- monoclinic (P21/c) Hf0.5Zr0.5O2 where Y and Gd occupy 6.25% and 6.25% of the cation sites and compensating vacancies occupy 3.12% of the O sites, fully relaxed Hf14Zr14Y2Gd2O62 supercell, one special quasi-random structure: r2SCAN mean static relative permittivity at constant strain 18.7, minimum principal value of the static relative permittivity tensor at fixed strain 16.1, intermediate principal value of the clamped static dielectric tensor 19.2, largest principal static dielectric constant at fixed strain 20.8
- tetragonal (P42/nmc) phase of Hf0.5Zr0.5O2 doped with Sr on 3.12% of cation sites, with 1.56% of the O sites vacant for charge compensation, in-plane lattice fixed to the polar phase's (001) plane at -1% biaxial strain, most stable orientation of this phase, one Zr16Hf15SrO63 special quasirandom structure: PBEsol (remark: the same calculation in r2SCAN+rVV10 missed its lab check; linear only in small fields) mean static relative permittivity at constant strain 62.7, strain-clamped static relative permittivity normal to the film, fourfold axis perpendicular to the film normal 89.7, minimum principal value of the static relative permittivity tensor at fixed strain 21.8, intermediate principal value of the clamped static dielectric tensor 69.2, largest principal static dielectric constant at fixed strain 97.0